Simulation summary

[B2GP-PLYP-D3(BJ)//ωB97X-D3(BJ)] the gas-phase dissociation PtCp(OH) → PtCp + OH (remark: not checked against measurements): D_0 = 3.92 eV
[ωB97M-V//ωB97X-D3(BJ)] gas-phase dissociation TiF2(NMe2)2 → TiF2(NMe2) + NMe2 (remark: not checked against measurements): D_0 = 3.01 eV
[CCSD(T)//ωB97X-D3(BJ)] the gas-phase dissociation POBr → PO + Br (remark: not checked against measurements): D_0 = 3.01 eV
[B2GP-PLYP-D3(BJ)//ωB97X-D3(BJ)] the gas-phase dissociation GeMe3(NH2) → GeMe3 + NH2 (remark: not checked against measurements): D_0 = 3.78 eV